Computed values

sapphire (Al2O3), interstitial Ta, charge -1, spin 1, about C1 symmetry, nucleus: Al with 6 O at 1.82 to 1.98 Å, 5.03 Å from the atom with the most spin by HSE06 (remark: this charge is never the stable one; the ground state is unsure) -> quadrupole coupling constant CQ(²⁷Al) -4.18 MHz, nuclear quadrupole coupling asymmetry η 0.55, spin-up minus spin-down electron count in the atom's Voronoi cell 0.005 electrons, s-orbital spin population in the atom's PAW sphere 0.002 electrons, spin-up minus spin-down p occupation in the atom's PAW sphere 0.002 electrons, atomic d spin population ρd (PAW sphere) 0.001 electrons
wurtzite AlN in P6_3mc, B–vacancy defect pair (B_Al–V_Al), charge -1, spin 1, about C1 symmetry, nucleus: Al with 4 N at 1.87 to 1.93 Å, 3.02 Å from the atom with the most spin by DD-PBE0 on HSE06 geometries -> quadrupole coupling constant CQ(²⁷Al) 5.37 MHz, spin-up minus spin-down electron count in the atom's Voronoi cell 0.001 electrons